First-principles data

Calculations on NiS2 (P-3m1) with HSE06 yield a calculated band gap Eg of 0.0 eV. In the lab, NiS2 (pyrite, Pa-3) shows a band gap of 0.3 eV.

Calculations on TiNbRu₃Ga (#38) (+3% uniaxial strain along [001], other dimensions held) with r2SCAN yield a calculated band gap Eg of 0.0 eV.

With WC, we obtain for ScInN2 (R3m) a calculated band gap Eg of 0.9 eV.

With LDA+U, we obtain for Zn₂OCl₂ (#164) a calculated band gap Eg of 2.1 eV.

With LDA, we obtain for GaAl₃Sb₃As (#25) a calculated band gap Eg of 0.4 eV.

Calculations on NaTlSe₃ (#8) with HSE06 yield a calculated band gap Eg of 1.1 eV.

Calculations on Mg₃MoP₄ (#31) (+1% uniaxial strain along [100]) with B1WC yield a calculated band gap Eg of 1.4 eV.

Calculations on CsCuO (#63) with DD-PBE0 yield a calculated band gap Eg of 3.2 eV.